compound; symmetry; method; result
tetragonal TaBiSr2O6; No. 123; LAK; density of states within about 0.2 eV of the Fermi level 0.089 states/eV per atom
L12 PtPd3; No. 221; DFT (PBE); "density of states within about 0.2 eV of the Fermi level 1.942 states/eV per atom; shear modulus (Hill average) 47.11 GPa; Young's modulus (Hill average) 130.5 GPa; elastic constant C11 224.3 GPa; elastic constant C12 171.5 GPa; elastic constant C44 69.38 GPa"